{"formula": "monoclinic TiSeS₄", "sg": "P2/m", "xc": "TASK", "median ħω of optical transitions [eV]": 2.897}
{"formula": "triclinic LuPd₃Au", "sg": "P1", "case": "ordering with P1 symmetry, 44% of pairs unlike", "xc": "r²SCAN", "volume per atom [A^3/atom]": 17.0}
{"formula": "tetragonal ordered AlP₀.₂As₀.₄Sb₀.₄", "sg": "I-4m2", "xc": "GGA-PBEsol", "calculated minimum direct band gap [eV]": 0.779}
{"formula": "orthorhombic Sc₄P₃S", "sg": "Cmmm", "xc": "vdW-DF-C09", "volume per atom [A^3/atom]": 18.0}
{"formula": "cubic MgZrIrIn", "sg": "F-43m", "xc": "r²SCAN", "harmonic mean of the directional hole effective masses [mₑ]": 0.543, "isotropic shear modulus μ (Hill approximation) [GPa]": 54.35, "E_VRH [GPa]": 144.4, "second-order elastic constant C11 [GPa]": 170.4, "second-order elastic constant C12 [GPa]": 124.8}
{"formula": "Sn4STe3", "sg": "R3m", "xc": "r²SCAN", "lowest ω_opt(Γ) (< 0 if imaginary) [cm⁻¹]": 27.40}
{"formula": "tetragonal Mn₂Ta₂CSi₂", "sg": "I4/mmm", "xc": "GGA-PBEsol", "near-Fermi-level density of states (DOS, window half-width ≈ 0.2 eV) [states/eV per atom]": 0.693, "near-EF spin polarization [%]": -24.51, "isotropic shear modulus μ (Hill approximation) [GPa]": 121.8, "E_VRH [GPa]": 311.1, "second-order elastic constant C11 [GPa]": 417.1, "second-order elastic constant C12 [GPa]": 183.4}
{"formula": "tetragonal CrAu₅As", "sg": "P4/mmm", "xc": "GGA-PBEsol", "remark": "not the ground state", "mass density [g cm⁻³]": 14.75, "mean nearest-neighbour (NN) spacing [Å]": 2.759, "lattice parameter c [Å]": 7.655, "first-shell ⟨d⟩ at the Au site [Å]": 2.832}